Simulation summary

Calculations on CuAl4BSe8 [F-43m] with r²SCAN yield a density of 4.90 g/cm³, an energy above competing phases of 156 meV/atom and a cohesive energy of 3.83 eV/atom.
Experiment gives SrO (Fm-3m) a smallest direct gap of 5.79 eV (NaCl structure, 2 K, at X). Calculations on rock-salt SrO with HSE06 yield a theoretical least direct gap of 4.89 eV.
Calculations on CrGeRuO6 [P42nm] with r²SCAN+U yield a largest atomic moment of 2.27 μB, a magnetisation of 0.00 T and a lead of parallel spins over the best other order of -114 meV per magnetic atom.
Calculations on Sn3IrF3 [R-3c] with r²SCAN+rVV10 yield a net magnetic moment of 0.00 μB per atom.